Computed values

PET-OMat-S (machine-learned potential) run on Y2PdCu3Ga4 (space group C222), point defect Zn(Ga) (site 3 of 3), 1/12 substitution finished: substitution energy = 0.6 eV
r²SCAN+D3(BJ)+SOC run on Pt4S3Se3Te2 (space group P1), As substituting for Te (site 1 of 2), 1 in 4 (remark: doubtful: it includes the strain energy of another functional's geometry) finished: substitution energy = 0.2 eV
DFT-r2SCAN run on pyrochlore Y2V2O7, point defect Hf(V), 1/8 substitution (remark: doubtful) finished: substitution energy = -3.0 eV
DFT-HSE06 run on Cu2TlInS4 (space group I-4), point defect Sn(Tl), 1/4 substitution (remark: doubtful: it includes the strain energy of another functional's geometry) finished: substitution energy = 0.3 eV
WC run on TiSiO4 (space group F-43m), silicon-site vanadium, 1/4 substitution (remark: doubtful: it includes the strain energy of another functional's geometry) finished: substitution energy = 1.8 eV
OFR2 run on Ti2As (space group P31m), point defect Zr(Ti) (12-fold site), 1/18 substitution (remark: doubtful: it includes the strain energy of another functional's geometry) finished: substitution energy = 0.5 eV
N12 run on reidite (ZrSiO4) (space group I41/a), Fe substituting for Si, 1 in 8 (remark: doubtful: it includes the strain energy of another functional's geometry) finished: substitution energy = 7.0 eV
DFT (LDA) run on Cd3Zn3S2Se4 (space group Cm), point defect Hg(Zn) (site 2 of 3), 1/9 substitution (remark: doubtful: it includes the strain energy of another functional's geometry) finished: substitution energy = 1.1 eV
MS2 run on ordered Hf0.5Zr0.5Cr2 (space group F-43m), point defect Ti(Hf), 1/4 substitution (remark: doubtful: it includes the strain energy of another functional's geometry) finished: substitution energy = 0.0 eV
r²SCAN+SOC run on B2 PdCu (space group Pm-3m), point defect Pb(Pd), 1/16 substitution (remark: doubtful: it includes the strain energy of another functional's geometry) finished: substitution energy = 0.2 eV
DFT-HSE06 run on MgIn2SnAs4 (space group I-42m), Pb substituting for In, 1 in 10 finished: substitution energy = 1.4 eV
MS-B86bl run on InGa2B2P5 (space group R3m), point defect Te(P) (site 5 of 5), 1/15 substitution (remark: doubtful: it includes the strain energy of another functional's geometry) finished: substitution energy = 2.0 eV